First-principles data

rhombohedral ordered In0.5Ga1.5O3 (R32)
functional: DFT (PBEsol)
ΔE vs. R3 order: 25.97 meV/atom

rhombohedral In3ScO6 (R-3), R-3-type order, 12% pairs of dissimilar atoms
functional: DFT (LDA)
remark: doubtful: it includes the strain energy of another functional's geometry
ΔE vs. R3 order: -7.706 meV/atom

rhombohedral ScGa2AlO6 (R-3), R-3-type order, 0% pairs of dissimilar atoms
functional: SevenNet-0 (machine-learned potential)
ΔE vs. R3 order: 0.198 meV/atom

rhombohedral ordered Ga0.5Al1.5O3 (R32)
functional: revPBE+D3(BJ)
remark: doubtful: it includes the strain energy of another functional's geometry
ΔE vs. R3 order: 10.14 meV/atom